First-principles data

We ran r²SCAN on LiMgSi<sub>4</sub>Ti<sub>4</sub> (P4/m) (nonmagnetic calculation) and found that its volume is 15.4 A^3/atom.

We ran r2SCAN+rVV10 on Li<sub>2</sub>SiTe<sub>4</sub>Zn (I-42m) and found that its calculated density is 4.52 g/cm3, its decomposition energy ΔE<sub>d</sub> (compound minus competing phases) is 29 meV atom⁻¹ and its E<sub>coh</sub> is 3.06 eV per atom.